Calculated properties

## gaseous ZrCl2(OMe)2, name: dichlorodimethoxozirconium
B2GP-PLYP-D3(BJ)//ωB97X-D3(BJ) results
remark: not checked against measurements
VIE: 10.72 eV
adiabatic ionization potential: 10.08 eV
electron affinity E(optimized neutral) − E(optimized anion): 0.35 eV
first VDE of the corresponding monoanion: 1.60 eV

## gaseous SnClI, name: chloroiodotin
r2SCAN-D4//ωB97X-D3(BJ) results
remark: not checked against measurements
VIE: 9.23 eV
adiabatic ionization potential: 9.12 eV
electron affinity E(optimized neutral) − E(optimized anion): 1.82 eV

## gaseous PH2(OiPr), name: isopropoxyphosphine
B2GP-PLYP-D3(BJ)//ωB97X-D3(BJ) results
remark: not checked against measurements
VIE: 9.63 eV
adiabatic ionization potential: 8.46 eV

## gaseous HC3N, name: cyanoacetylene
B2GP-PLYP-D3(BJ)//ωB97X-D3(BJ) results
VIE: 11.78 eV
adiabatic ionization potential: 11.58 eV
electron affinity E(optimized neutral) − E(optimized anion): 0.09 eV